{"compound": "free-standing (112) slab of tetragonal (P42/nmc) Hf₀.₅Zr₀.₅O₂ with 8 cation layers", "system": "indexed on a 3.6 × 3.6 × 5.2 Å cell, Hf and Zr in alternate planes, with 3 NH3 taken up on each face per 37 Å² cell", "method": "r2SCAN+rVV10", "remark": "not checked against measurements; it may have no barrier to the lower form; some molecules are loosely bound and turn easily; sensitive to the arrangement of H; only metastable", "absolute electrostatic potential energy difference between the vacuum regions on either side of the slab [eV]": 0.02}
{"compound": "free-standing (110) slab of tetragonal (P42/nmc) HfO₂ with 6 cation layers", "system": "indexed on a 3.6 × 3.6 × 5.2 Å cell, with 2 HCl taken up on each face per 26 Å² cell", "method": "LDA on r2SCAN+rVV10 geometries", "remark": "not checked against measurements; it may have no barrier to the lower form; sensitive to the arrangement of H; only metastable", "absolute electrostatic potential energy difference between the vacuum regions on either side of the slab [eV]": 0.01}